Computed values

1. SiHF₂(ads) → SiHF(ads) + F(ads) on clean Si-terminated ZrSi₂(021), axes c < a < b: harmonic transition-state theory on rev-vdW-DF2 (remark: this method missed its lab check on barriers) log10 of the forward rate constant in s⁻¹ (200 °C) 2.4, log10 of the forward rate constant in s⁻¹ (300 °C) 4.2, log10 of the forward rate constant in s⁻¹ (400 °C) 5.4, log10 of the backward rate constant in s⁻¹ (300 °C, per site at unit coverages) 3.9
2. zinc-blende ZnTe, beryllium-on-zinc substitution: HSE06 hybrid DFT only stable charge 0.00 e
3. theta-Al₂O₃, defect pair of a nitrogen-on-oxygen substitution and a nitrogen-on-oxygen substitution, energetically preferred configuration in each charge state: HSE06 hybrid DFT (remark: not checked against measurements) relaxation volume (charge +2, Fermi level at the valence band top) 6.9 Å³, relaxation volume (charge +2, Fermi level at the conduction band bottom) 21.4 Å³, slope of the formation energy with tensile biaxial strain in the (001) plane (charge +2, Fermi level at the valence band top) -75 meV/%, slope of the formation energy with tensile strain under uniaxial stress along [100] (charge +2, Fermi level at the valence band top) 61 meV/%
4. La on the Hf sublattice paired with a missing O atom at the 180° ferroelectric domain wall on (100) in polar orthorhombic (Pca2₁) HfO₂, tetragonal pattern reversed, polar layers in register, charge +1, defect at (0, 0, 0) and (-0.25, -0.25, 0.25) in the non-polar parent cell, 3-fold O site, one defect per 51 Å² of wall, wall moving with O crossing the cation plane: PBEsol on r²SCAN+rVV10 geometries (remark: not checked against measurements; the wall slides freely from some places; a well on the path isn't counted; uncorrected for its images' field, which can attract the wall) highest overall climb for the wall to pass the defect (easier direction) 1.124 eV, highest overall climb for the wall to pass the defect (harder direction) 1.232 eV
5. additional Ar atom in a-WSi₂, in one cell, at the most stable site, with nearby atoms Si 2.72, Si 2.78, Si 2.86, Si 2.92, Si 3.05, Si 3.13, Si 3.37, W 3.37, Si 3.40, Si 3.42, Si 3.43, W 3.44, W 3.63, W 3.70, W 3.72, W 3.73, W 4.07, W 4.19 Å away, without zero-point energy: PBEsol on rescaled r²SCAN geometries (remark: not checked against measurements; a site's energy may be too low, if the glass itself settled; a most stable site has a host atom moved to another place, and a lower one may have been missed; a learned potential made the glass) solution energy at the most stable site (per atom, from Ar gas) 3.46 eV
6. SiO₂ over Si₃N₄, O atom (bonded to 1 Si at 1.64 Å and 1 As at 1.83 Å with an angle of 110°; bonded to the added As; 0.9 Å into the amorphous Si3N4 from the interface) at a Si dangling bond (backed by two N and one O) with As in place of the Si (charge -1; spin moment 1 μB; 0.1 Å into the amorphous Si3N4 from the interface) in a stack: HSE06 ΔSCF (remark: atoms' shifts narrowly missed their lab check; one small model of the interface; the mean of any spin-split line; includes this model's interface dipole) core-level O 1s binding-energy shift (relative to the mean line inside the amorphous SiO2 without the defect) -2.17 eV
7. α-cristobalite SiO₂(101) surface with 4.9 single silanol groups per nm², band of the bend of CH bonded to two C and Ru (mixed with the C-C stretch of CH bonded to two C and Ru; the highest in wavenumber of 6 such; 2 modes per cell) at the reacting site before the step O-Ru(C5H5)(CO)2* + H2O → O-Ru(OH)(CO)2* + CpH (earlier: RuCpEt(CO)2 binds at O-H and loses Et as C2H6), cell covering 1.6 square nanometres: r²SCAN+rVV10 (remark: such values missed their lab check in r2SCAN+rVV10) harmonic wavenumber (intensity-weighted mean) 1449 cm-1, harmonic wavenumber with D in place of H 1335 cm-1
8. the reaction Si2Cl6* → 2 SiCl3* on Si-terminated NbSi2(10-12) precovered with 13.7 Si per nm², 1.53 nm² cell: harmonic transition-state theory on optB88-vdW//rev-vdW-DF2 (remark: the same calculation in rev-vdW-DF2 missed its lab check on clean surfaces' barriers; the layer has a lower arrangement that the search missed; DFT didn't follow the whole path; may be too fast, as any rise to the separated fragments isn't counted) log10 of the forward rate constant in s⁻¹ (200 °C) 6.5, log10 of the forward rate constant in s⁻¹ (300 °C) 7.5, log10 of the forward rate constant in s⁻¹ (400 °C) 8.3, log10 of the reaction probability per collision from the gas (300 °C) -2.9